Calculated properties

[DFT-PBEsol] wurtzite CdO in P63mc, started as wurtzite: G_VRH = 16.02 GPa, VRH Young's modulus = 45.67 GPa, single-crystal elastic constant C11 = 136.4 GPa, single-crystal elastic constant C12 = 104.8 GPa, single-crystal elastic constant C13 = 90.95 GPa, single-crystal elastic constant C33 = 103.2 GPa